Formula & Symmetry & System & Theory & Work function φ [eV] \\
\hline
PbAgCe & #186 & (10-10) slab, 4.2 Å thick & SCAN+rVV10 & 4.27 \\
Ni2PdP & #63 & (001) slab, 13.0 Å thick & r²SCAN & 4.10 \\